Simulation summary

LiVTe2 (C2/m) by r2SCAN+rVV10 -> magnetic moment 0.51 μB per atom
tetragonal EuCN2 (No. 140) by r2SCAN+rVV10 -> magnetic moment 1.75 μB per atom
HfNbIr4B4 (P1) by DFT (r2SCAN) -> magnetic moment 0.00 μB per atom
orthorhombic CsLiBeCl4 (No. 40) by DFT-PBE -> magnetic moment 0.00 μB per atom